Task: estimate the MACE-MPA-0 (machine-learned potential) result for In2GaAlO6 (space group R3, no. 146) ((11-20) biaxial strain, ε = +1.5%).
Answer: energy difference ΔE with respect to the unstrained lattice 4.391 meV/atom and average of the two in-plane principal stresses (tension taken as positive) 4.111 GPa

Task: estimate the PET-OMat-S (machine-learned potential) result for Ag7Cd (space group Cmmm, no. 65) (ε_biax = +2% in the (010) plane, all other strains zero).
Answer: energy difference ΔE with respect to the unstrained lattice 7.674 meV/atom and average of the two in-plane principal stresses (tension taken as positive) 3.091 GPa

Q: What does AM05 give for CuInGeSe4 (space group I-4) (+2% biaxial strain in the (001) plane)?
A: The energy difference ΔE with respect to the unstrained lattice is 2.287 meV/atom and the average of the two in-plane principal stresses (tension taken as positive) is 0.714 GPa.

Task: estimate the MACE-MPA-0 (machine-learned potential) result for MgCdZn2S4 (space group P3m1, no. 156) (-1.5% strain applied along the [0001] axis).
Answer: energy difference ΔE with respect to the unstrained lattice 1.406 meV/atom and tension-positive uniaxial stress -1.325 GPa